Be2Cu4Sn2PS7 in Cm, far pair / r²SCAN / lattice constant a: 22.87 Å / lattice constant b: 7.317 Å / lattice constant c: 7.432 Å / shortest distance between the two P atoms: 5.215 Å
Ga₂In₃As₅ in C2, no. 5 / r²SCAN / lattice constant a: 13.21 Å / lattice constant b: 5.935 Å / lattice constant c: 9.347 Å